Computed values

Ag-Cu-In compound Ag<sub>2</sub>CuIn<sub>9</sub> in C2/m, monoclinic; DFT-r2SCAN; cell volume per atom 23.5 A^3/atom